First-principles data

r2SCAN ΔSCF on r2SCAN+rVV10 geometries run on bare Rh(111), N atom (bonded to 3 C and Al) of intact adsorbed AlH3(NMe3), coverage 1.01 per nm² (remark: not checked against measurements; partly dissociated, with a bond stretched by over 18%; the hole is probably overscreened in this small cell) finished: core-level N 1s binding-energy shift (relative to N bonded to 3 C and Al in gaseous AlH3(NMe3), after adding the adsorbate-free surface's work function) = 0.82 eV, final-state (screening) part of the N 1s shift (relative to N bonded to 3 C and Al in gaseous AlH3(NMe3), after adding the adsorbate-free surface's work function) = -1.66 eV
HSE06 ΔSCF on r2SCAN+rVV10 geometries run on low-cristobalite SiO2 (101) facet terminated by single silanols at 4.9/nm², N atom (in C10H26HfN3; bonded to 2 C and Hf; one of 2 alike) of the adsorbed product of the step O-Hf(NEt2)3* → O-Hf(NHEt)(NEt2)2* + CH2=CH2 (earlier: Hf(NEt2)4 binds at O-H and loses NEt2 as HNEt2), coverage 0.61 per nm² (remark: not checked against measurements; the product may have lower forms) finished: N 1s binding energy shift with respect to N bonded to 2 C and Hf in gas-phase tetrakis(diethylamido)hafnium = 0.09 eV
HSE06 ΔSCF on r2SCAN+rVV10 geometries run on HfO2(001) (monoclinic, clean surface), N atom (in C4H13N2Si; bonded to 2 C and Si) of reacted SiH(NMe2)3 (split into C4H13N2Si (on Hf and O) and C2H6N (on Hf)), coverage 0.95 per nm² (remark: not checked against measurements; the surface is metastable, as it has a lower form; other products may be lower) finished: N 1s XPS chemical shift vs. gas-phase SiH[N(CH3)2]3 (N bonded to 2 C and Si) = 0.27 eV
PBEsol ΔSCF on HSE06 geometries run on HfO2 on GaN(0001), N atom (bonded to 4 Ga at 1.88 to 2.04 Å; 1.9 Å from the defect's centre; 1.5 Å into the GaN from the interface at the Ga face (0001) of GaN) at a Ga dangling bond (backed by three N) (charge +1; 1.2 Å into the GaN from the interface at the Ga face (0001) of GaN) in a stack (remark: atoms' shifts narrowly missed their lab check; one small model of the interface) finished: ΔE_B(N 1s) relative to the same atom in the defect-free system = 0.71 eV, contribution of initial-state effects to the nitrogen 1s XPS shift compared with the same atom without the defect = 0.76 eV, final-state component of the N 1s CLS vs. the same atom in the defect-free cell = -0.05 eV
PBEsol ΔSCF on r2SCAN geometries run on aluminum nitride, complex formed by Ga at the Al position and Ga at the Al position (Ga_Al–Ga_Al), charge 0, atom: N with 2 Al at 1.87 Å and 2 Ga at 1.94 to 1.95 Å, 1.9 Å from the defect (remark: such values missed their lab check) finished: N 1s BE shift vs. pristine crystal = 0.14 eV
r2SCAN ΔSCF on HSE06 geometries run on (001)Si/Si4O5N2 structure, N atom (bonded to 3 Si at 1.74 to 1.87 Å; 2.6 Å from the defect's centre; 1.9 Å into the amorphous Si4O5N2 from the interface) at a Si dangling bond (backed by three Si, a centre of the Pb family) with added OH (charge 0; 0.7 Å into the Si from the interface) in a stack (remark: atoms' shifts narrowly missed their lab check; one small model of the interface) finished: ΔE_B(N 1s) relative to the same atom in the defect-free system = 0.19 eV
HSE06 ΔSCF on r2SCAN geometries run on gallium nitride, complex formed by Si at the Ga position and Cd at the Ga position (Si_Ga–Cd_Ga), charge 0, atom: N with 1 Si at 1.73 Å, 2 Ga at 1.95 to 1.96 Å and 1 Cd at 2.23 Å, 1.7 Å from the defect (remark: such values missed their lab check) finished: N 1s BE shift vs. pristine crystal = -0.07 eV
r2SCAN ΔSCF on r2SCAN+rVV10 geometries run on clean (010)-oriented NiSi surface (Pnma convention, b shorter than a and c), N atom (bonded to 2 C and Hf, and to Ni of the surface) of intact adsorbed HfCp(NMe2)3, coverage 0.44 per nm² (remark: not checked against measurements; the thin slab distorts; the surface is metastable, as it has a lower form) finished: core-level N 1s binding-energy shift (relative to N bonded to 2 C and Hf in gaseous HfCp(NMe2)3, a mean over 3 such atoms, after adding the adsorbate-free surface's work function) = 0.70 eV, initial-state part of the N 1s shift (relative to N bonded to 2 C and Hf in gaseous HfCp(NMe2)3, a mean over 3 such atoms, after adding the adsorbate-free surface's work function) = 2.76 eV, final-state (screening) part of the N 1s shift (relative to N bonded to 2 C and Hf in gaseous HfCp(NMe2)3, a mean over 3 such atoms, after adding the adsorbate-free surface's work function) = -2.06 eV
r2SCAN ΔSCF on r2SCAN+rVV10 geometries run on a-Al2O3 functionalized with OH at 7.2 groups/nm², N atom (bonded to 2 C and Zr; one of 3 alike) of intact adsorbed Zr(NEtMe)4, coverage 0.45 per nm² (remark: not checked against measurements; one small patch, and a learned potential made the glass; the surface is metastable, as it has a lower form; at best metastable, as a reacted form is lower; a bond of the surface opens) finished: N 1s binding energy shift relative to N bonded to 2 C and Zr in gas-phase TEMAZ = 0.26 eV, initial-state part of the N 1s shift (relative to N bonded to 2 C and Zr in gaseous Zr(NEtMe)4) = 0.86 eV, final-state (screening) part of the N 1s shift (relative to N bonded to 2 C and Zr in gaseous Zr(NEtMe)4) = -0.60 eV
HSE06 ΔSCF run on Si3N4/GaN system (polar GaN orientations), N atom (bonded to 2 Si at 1.63 to 1.65 Å with an angle of 118°; 2.8 Å from the defect's centre; 3.5 Å into the amorphous Si3N4 from the interface at the Ga face (0001) of GaN) at an N vacancy (charge 0; spin moment 1 μB; 5.1 Å into the amorphous Si3N4 from the interface at the Ga face (0001) of GaN) in a stack (remark: atoms' shifts narrowly missed their lab check; one small model of the interface; the mean of any spin-split line; includes a wider rearrangement of the stack; atoms move off their sites; a lower structure may be missing) finished: ΔE_B(N 1s) relative to the same atom in the defect-free system = -2.06 eV
r2SCAN ΔSCF run on 4H-SiC in P63mc, Be on Si's site next to N on C's site, 4H polytype, charge -1, on the Si site with 4 C at 1.89 to 1.90 Å and the C site with 4 Si at 1.88 to 1.90 Å, atom: N with 3 Si at 1.82 Å and 1 Be at 2.09 Å, part of the defect (remark: such values missed their lab check) finished: N 1s XPS chemical shift vs. N on the C site (q = +1) = -1.69 eV, initial-state N 1s binding-energy shift with respect to the N_C defect with charge +1 = -1.82 eV, final-state relaxation contribution to the N 1s BE shift (reference: N on the C sublattice at charge +1) = 0.13 eV
PBEsol ΔSCF on r2SCAN+rVV10 geometries run on bare Ni(111), N atom (in H3N2; bonded to 2 H and N, and to Ni of the surface) of the adsorbed product of the step N2H4 → NHNH2* + H* (N2H4 dissociates at a bond to H), coverage 1.20 per nm² (remark: not checked against measurements; the product may have lower forms) finished: vacuum-referenced N 1s binding-energy shift (work function of the adsorbate-free surface added) vs. gas-phase N2H4 (N bonded to 2 H and N) = -0.33 eV
HSE06 ΔSCF on r2SCAN geometries run on zinc selenide, complex formed by a vacancy on the Se sublattice and N at the Se position (V_Se–N_Se), charge -1, atom: N with 4 Zn at 1.91 to 1.98 Å, part of the defect (remark: such values missed their lab check) finished: N 1s XPS chemical shift vs. N on the Se site (q = -1) = 0.15 eV
PBEsol ΔSCF on r2SCAN+rVV10 geometries run on bare InP(110), N atom (in N2, which has no bond to the surface; bonded to N; one of 2 alike) of reacted N2O (split into N2 (with no bond to the surface) and O (on P)), coverage 0.68 per nm² (remark: not checked against measurements; other products may be lower; less sure, as electrons probably drifted into a level that the hole pulls down; a charge-transfer final state, so the main line may lie higher) finished: N 1s core-level shift (CLS) from N bonded to N in the free N2O molecule = -2.59 eV
PBEsol ΔSCF on HSE06 geometries run on SiO2/GaN system (polar GaN orientations), N atom (bonded to 1 Si at 1.77 Å and 3 Ga at 1.98 to 2.04 Å; bonded to the added Si; 1.4 Å into the GaN from the interface at the Ga face (0001) of GaN) at a Ga dangling bond (backed by three N) with Si in place of the Ga (charge +1; spin moment 1 μB; 0.8 Å into the GaN from the interface at the Ga face (0001) of GaN) in a stack (remark: atoms' shifts narrowly missed their lab check; one small model of the interface; the mean of any spin-split line) finished: ΔE_B(N 1s) relative to the same atom in the defect-free system = 0.96 eV
PBEsol ΔSCF on r2SCAN+rVV10 geometries run on a-InGaZnO4 functionalized with OH at 6.9 groups/nm², N atom (in C11H24N3Zr; bonded to 2 C and Zr) of reacted ZrCp(NMe2)3 (turned into C11H24N3Zr (with H from the slab, on Ga and O)), coverage 0.86 per nm² (remark: not checked against measurements; one small patch, and a learned potential made the glass; the surface is metastable, as it has a lower form; other products may be lower) finished: ΔE_B N 1s relative to ZrCp(NMe2)3 in the gas phase, N with 2 C and Zr neighbours, averaged over 3 atoms = 0.53 eV
r2SCAN ΔSCF run on monoclinic ZrO2(010) sandwiched between TiN(001) electrodes with an excess of 5.5 O atoms/nm², N atom (bonded to 5 Ti at 2.06 to 2.10 Å; 2.2 Å from the defect's centre; 4.3 Å into the electrode from the electrode's outer plane) at a Ti vacancy (4.3 Å into the electrode from the electrode's outer plane) in a stack (remark: atoms' shifts narrowly missed their lab check; one small model of the interface) finished: ΔE_B(N 1s) relative to the same atom in the defect-free system = -0.64 eV
PBEsol ΔSCF on r2SCAN+rVV10 geometries run on fluorinated wurtzite ZnO(10-10), with 11.9 F per nm², N atom (bonded to 2 H and C, and to Zn of the surface; donating an H bond to F) of intact adsorbed aniline, coverage 0.75 per nm² (remark: not checked against measurements; the surface is metastable, as it has a lower form; a bond of the surface opens) finished: ΔBE(N 1s) vs. N bonded to 2 H and C in C6H5NH2(g) = 1.72 eV
PBEsol ΔSCF on r2SCAN+rVV10 geometries run on hydroxylated β-Ga2O3(010), with 5.8 terminal OH and 5.8 bridging OH per nm², N atom (in C6H18N3Zr; bonded to 2 C and Zr; one of 2 alike) of the adsorbed product of the step O-H* + Zr(NMe2)4 → O-Zr(NMe2)3* + HNMe2, coverage 0.73 per nm² (remark: not checked against measurements; the product may have lower forms) finished: N 1s BE shift vs. N bonded to 2 C and Zr in TDMAZ vapor = -0.75 eV
RPBE ΔSCF on r2SCAN+rVV10 geometries run on bare (0001)-oriented ruthenium surface, N atom (bonded to 2 C and Mo) of intact adsorbed Mo(NtBu)2(NMe2)2, coverage 0.63 per nm² (remark: not checked against measurements; partly dissociated, with a bond stretched by over 18%) finished: core-level N 1s binding-energy shift (relative to N bonded to 2 C and Mo in gaseous Mo(NtBu)2(NMe2)2, after adding the adsorbate-free surface's work function) = -0.34 eV
r2SCAN ΔSCF on r2SCAN+rVV10 geometries run on bare, unpassivated (001) surface of the C54 polymorph of TiSi2, N atom (in C6H18HfN3; bonded to 2 C and Hf) of reacted HfCp(NMe2)3 (split into C6H18HfN3 (on Si and Ti) and C5H5 (on Ti)), coverage 0.64 per nm² (remark: not checked against measurements; the thin slab distorts; the surface is metastable, as it has a lower form; other products may be lower; the hole is probably overscreened in this small cell; a charge-transfer final state, so the main line may lie higher) finished: core-level N 1s binding-energy shift (relative to N bonded to 2 C and Hf in gaseous HfCp(NMe2)3, a mean over 3 such atoms, after adding the adsorbate-free surface's work function) = -0.97 eV, final-state (screening) part of the N 1s shift (relative to N bonded to 2 C and Hf in gaseous HfCp(NMe2)3, a mean over 3 such atoms, after adding the adsorbate-free surface's work function) = -1.71 eV
HSE06 ΔSCF on r2SCAN+rVV10 geometries run on (OH + H)/Si0.5Ge0.5(100) (Si–OH and Ge–H on each dimer, alternate sides of the row), N atom (in C8H26N4Sn; bonded to H, 2 C and Sn; donating an H bond to O; N-C 1.47 Å, N-Sn 2.44 Å) of reacted Sn(NMe2)4 (turned into C8H26N4Sn (with H2 from the slab, on Ge)), coverage 0.82 per nm² (remark: not checked against measurements; one random arrangement of the alloy; other products may be lower) finished: nitrogen 1s binding energy minus that of nitrogen bonded to 2 carbon atoms and one tin atom in gaseous Sn(NMe2)4 = 0.93 eV
PBEsol ΔSCF on HSE06 geometries run on Si3N4/Al0.25Ga0.75N system (polar Al0.25Ga0.75N orientations), N atom (bonded to 1 Si at 1.87 Å, 1 Al at 1.90 Å and 2 Ga at 1.96 to 1.98 Å; 0.0 Å from the defect's centre; 0.7 Å into the Al0.25Ga0.75N from the interface at the N face (000-1) of Al0.25Ga0.75N) at an N dangling bond (backed by two Ga and one Al) (charge -1; 0.7 Å into the Al0.25Ga0.75N from the interface at the N face (000-1) of Al0.25Ga0.75N) in a stack (remark: atoms' shifts narrowly missed their lab check; one small model of the interface; the defect has rebonded away from its first site) finished: ΔE_B(N 1s) relative to the same atom in the defect-free system = -0.76 eV, contribution of initial-state effects to the nitrogen 1s XPS shift compared with the same atom without the defect = -0.43 eV, final-state component of the N 1s CLS vs. the same atom in the defect-free cell = -0.33 eV
PBEsol ΔSCF on r2SCAN+rVV10 geometries run on p(2×2)-O/Ir(111) (0.25 ML, fcc hollow), N atom (bonded to 3 C and Al) of intact adsorbed AlH3(NMe3), coverage 0.98 per nm² (remark: not checked against measurements; at best metastable, as a reacted form is lower) finished: core-level N 1s binding-energy shift (relative to N bonded to 3 C and Al in gaseous AlH3(NMe3), after adding the adsorbate-free surface's work function) = -1.48 eV